DFT results

BaO8Sr3 (Pmm2) by DFT-PBEsol -> mass per unit volume 4.056 g/cm3, ⟨dNN⟩ 1.829 Å, lattice parameter a 4.966 Å, unit-cell parameter b 5.340 Å, unit cell dimension c 8.155 Å, average distance from Sr to its 8 nearest neighbors 2.559 Å
Cs4Ac3YTe8 (C2/m) by DFT-r2SCAN -> mass per unit volume 5.366 g/cm3, ⟨dNN⟩ 3.416 Å, lattice parameter a 36.81 Å, unit-cell parameter b 4.810 Å, unit cell dimension c 8.335 Å, conventional unit cell angle β 103.1 deg
Pb8SeTe7 (Fmm2) by DFT-PBEsol -> mass per unit volume 8.214 g/cm3, ⟨dNN⟩ 3.179 Å, lattice parameter a 8.886 Å, unit-cell parameter b 15.57 Å, unit cell dimension c 15.37 Å, average distance from Te to its 6 nearest neighbors 3.234 Å
Ag5Pt (C2/m) by DFT-r2SCAN -> mass per unit volume 12.05 g/cm3, ⟨dNN⟩ 2.854 Å, lattice parameter a 9.555 Å, unit-cell parameter b 2.870 Å, unit cell dimension c 8.157 Å, conventional unit cell angle β 115.2 deg
GaSi3Ti4Zn4Zr4 (I222) by DFT-PBEsol -> mass per unit volume 6.279 g/cm3, ⟨dNN⟩ 2.791 Å, lattice parameter a 5.768 Å, unit-cell parameter b 7.716 Å, unit cell dimension c 11.55 Å, average distance from Ga to its 12 nearest neighbors 2.846 Å
BeHg3S4 (Amm2) by DFT-r2SCAN -> mass per unit volume 6.735 g/cm3, ⟨dNN⟩ 2.343 Å, lattice parameter a 3.962 Å, unit-cell parameter b 8.024 Å, unit cell dimension c 11.46 Å, average distance from S to its 4 nearest neighbors 2.468 Å
Mn2VCr3W2O16 (Imm2) by DFT-r2SCAN (remark: not the ground state) -> mass per unit volume 6.312 g/cm3, ⟨dNN⟩ 1.904 Å, lattice parameter a 6.402 Å, unit-cell parameter b 6.496 Å, unit cell dimension c 11.90 Å, average distance from Cr to its 6 nearest neighbors 1.973 Å
CSSc4Se2 (Cmmm) by DFT-r2SCAN -> mass per unit volume 4.412 g/cm3, ⟨dNN⟩ 2.478 Å, lattice parameter a 7.464 Å, unit-cell parameter b 10.57 Å, unit cell dimension c 3.645 Å, average distance from Se to its 6 nearest neighbors 2.638 Å
GeNi3PdPtSi3 (Pm) by DFT-r2SCAN -> mass per unit volume 9.013 g/cm3, ⟨dNN⟩ 2.377 Å, lattice parameter a 6.090 Å, unit-cell parameter b 3.547 Å, unit cell dimension c 6.193 Å, conventional unit cell angle β 119.1 deg
AgCuI6Rh (R3) by r²SCAN+D3(BJ) -> mass per unit volume 6.218 g/cm3, ⟨dNN⟩ 2.724 Å, lattice parameter a 7.033 Å, unit cell dimension c 19.37 Å, average distance from Cu to its 6 nearest neighbors 2.805 Å, average distance from Ag to its 6 nearest neighbors 2.964 Å
Au2Al2STe3 (P1) by DFT-PBEsol -> mass per unit volume 6.804 g/cm3, ⟨dNN⟩ 2.456 Å, average distance from Au to its 4 nearest neighbors 2.786 Å
Ca2S3SeSn2 (I4/mmm) by DFT-r2SCAN -> mass per unit volume 4.142 g/cm3, ⟨dNN⟩ 2.883 Å, lattice parameter a 5.826 Å, unit cell dimension c 11.64 Å, average distance from S to its 6 nearest neighbors 2.904 Å, average distance from Se to its 6 nearest neighbors 2.936 Å